First-principles data

formula & symmetry & case & theory & remark & result \\
\hline
α-quartz silica & No. 154 & Be atom occupying a Si lattice site & DFT-HSE06 & the host's gap may be too narrow & E(-/2-) - E$_{VBM}$ 3.43 eV; E$_{CBM}$ - E(-/2-) 4.39 eV \\
glassy InGaZnO$_{4}$ & - & O atom (of a hydroxyl; neighbours Ga at 1.89 Å (which has 4 O), Zn at 2.01 Å (5 O); H at 0.971 Å; 0.97 Å from the defect) at interstitial H (charge +1; as a hydroxyl; nearest metals Zn at 2.2 Å, Ga at 2.4 Å, In at 2.7 Å, Ga at 2.8 Å and In at 2.9 Å), 1 eV broadening, energy scale calibrated to ZnO's measured peak & LAK with a full core hole on r2SCAN geometries & not checked against measurements; a learned potential made the glass & O K-edge σ$_{abs}$ at peak 1 of 2 1.29 Mb; σ$_{abs}$ at O K-edge peak 2 of 2 0.40 Mb \\